First-principles data

| crystal | system | theory | remark | result |
|---|---|---|---|---|
| Cl-terminated m-HfO2(-111) (9.2 Cl nm⁻²) | reaction Hf* + 4 Cl* + 4 CH3OH(g) → Hf vacancy + Hf(OCH3)4(g) + 4 HCl(g) at a top Hf atom (originally bonded to 4 O and 3 Cl), 1.31 nm² supercell | rev-vdW-DF2//r²SCAN+rVV10 | r2SCAN+rVV10 missed its lab check on which materials etch; includes the strain of a crowded layer; may include a rearrangement of the surface | ΔE_rxn per atom removed (overall reaction) 1.73 eV |
| α-cristobalite SiO2(101) with 4.9 single silanols per nm² | N atom (in C4H11NSi; bonded to 2 C and Si; accepting an H bond from O) of the adsorbed product of the step O-SiH2(NEt2)* + H → O-SiH(NEt2)* + H2 (earlier: SiH2(NEt2)2 binds at O-H and loses NEt2 as HNEt2), coverage 0.61 per nm² | PBEsol ΔSCF on r²SCAN+rVV10 geometries | its lab check passed, but had no case like this; the product may have lower forms | N 1s core-electron binding energy (CEBE) from the adsorbate-free substrate's vacuum level on a scale anchored to one measured line 404.51 eV |
| gaseous GaMe2(NEt2) | name: (diethylamido)dimethylgallium | binary-encounter-Bethe (BEB) theory on Hartree-Fock orbitals with an ωB97M-V threshold | not checked against measurements | Maxwellian-averaged ionization rate coefficient at an electron temperature of 2 eV 6.7e-16 m³/s; Maxwellian-averaged ionization rate coefficient at an electron temperature of 3 eV 4.6e-15 m³/s; Maxwellian-averaged ionization rate coefficient at an electron temperature of 5 eV 2.8e-14 m³/s; Maxwellian-averaged ionization rate coefficient at an electron temperature of 10 eV 1.5e-13 m³/s |
| interstitial-type O defect near the boundary of non-crystalline Al2O3 on non-crystalline InGaZnO4 | 2.3 Å into the amorphous Al2O3 from interface 1, bonded to 1 Al + 1 In + 1 O at charge +1, bonded to 2 Al + 1 In at charge -2 | DFT (r2SCAN) | one site in one model; one charge is only metastable; the glass itself may hold the carrier; includes a wider rearrangement of the stack; not converged with the cell's size; the same calculation in HSE06 missed its lab check | defect level (+1/0) above EV of a-InGaZnO4 0.10 eV |